Simulation summary

## tetragonal Cu2HfZn (P4/mmm, tetragonal), same cell size and shape as TiCu2Zn
hybrid DFT (HSE06) results
lowest Γ-point phonon frequency excluding acoustic modes (imaginary reported as negative): 120.1 cm⁻¹

## cubic MoTa (Pm-3m, cubic)
DFT (PBEsol) results
remark: without LO-TO splitting
highest-frequency Γ mode without LO–TO splitting: 229 cm⁻¹

## tetragonal strontium copper tungstate (I4/m, tetragonal), ε_biax = +1.5% in the (100) plane
DFT (r2SCAN) results
calculated band-gap energy: 0.00 eV

## tetragonal GaTi3 (I4/mmm, tetragonal)
MS-PBEl results
calculated band-gap energy: 0.00 eV

## orthorhombic HgMg4S3Se2 (Imm2, orthorhombic)
DFT (PBEsol) results
ΔEf: -1.08 eV atom⁻¹

## orthorhombic Co3NiTi4 (Amm2, orthorhombic)
DFT (PBEsol) results
density of states within about 0.2 eV of the Fermi energy: 0.803 states/eV per atom

## orthorhombic Au3Mg5 (Cmmm, orthorhombic)
optPBE-vdW results
density of states within about 0.2 eV of the Fermi energy: 0.294 states/eV per atom

## orthorhombic AsP5Sc8Te2 (Immm, orthorhombic)
r2SCAN+SOC results
density of states within about 0.4 eV of the Fermi energy: 0.278 states/eV per atom

## monoclinic Mo4S5Se2Te (Cm, monoclinic)
rVV10 results
G_VRH: 25.79 GPa
VRH Young's modulus: 64.82 GPa
ν_VRH: 0.257

## orthorhombic Al7Pt5 (Amm2, orthorhombic)
SG4 results
volume per atom: 14.9 A^3/atom

## orthorhombic Co4FeRu (Pmmm, orthorhombic)
SevenNet-0 (machine-learned potential) results
lowest Γ-point phonon frequency excluding acoustic modes (imaginary reported as negative): 58.35 cm⁻¹

## tetragonal Ga3La2Ni4Zn (P-4m2, tetragonal), under uniaxial strain of -2.4% in the [110] direction
DFT (r2SCAN) results
lattice parameter a: 4.227 Å
lattice parameter c: 9.675 Å
crystallographic density Dx: 7.570 g/cc
mean distance to the closest neighbouring atom: 2.573 Å
shortest Zn nearest-neighbour distance: 2.459 Å
first-shell Zn bond distance (max.): 2.459 Å